Simulation summary

Formula, Symmetry, System, Functional, Remark, Result
CO_S in free-standing monolayer 1T-SnS₂, -, -, r2SCAN+rVV10, "a lower bound, as the guest's own compounds aren't counted; not checked against measurements", "E_f (q = 0), Sn-rich, μ_C from graphite and μ_O from O₂ gas 0.18 eV; E_f (q = 0), S-rich, μ_C from graphite and μ_O from O₂ gas 0.87 eV"
monoclinic ZrO₂, P2₁/c, "scandium-lanthanum pair (Sc_{Zr}–La_{Zr}), charge -1, spin 1/2, about C1 symmetry, nucleus: Zr with 7 O at 2.03 to 2.35 Å, 3.84 Å from the atom with the most spin", r2SCAN on HSE06 geometries, this charge is never the stable one, ⁹¹Zr quadrupole coupling constant C_Q -24.5 MHz; Voronoi spin population of the atom 0.002 electrons
Zr, P6₃/mmc, "(101̄0) cleavage, split where the atomic layer spacing is 1.87 Å", r2SCAN, r2SCAN probably overstates the clean faces' magnetism, maximum atomic moment m_max at a rigid cleavage opening of 3.6 Å 0.17 Bohr magnetons; maximum atomic moment m_max in the large-separation limit of rigid cleavage 0.18 Bohr magnetons
substitutional Nb on the In site in freestanding InSe monolayer, -, -, HSE06, "a lower bound, as the guest's own compounds aren't counted; not checked against measurements", "ΔE_f, neutral charge state, In-rich, Nb supplied by bcc Nb 1.50 eV; ΔE_f, neutral charge state, Se-rich, Nb supplied by bcc Nb 0.21 eV"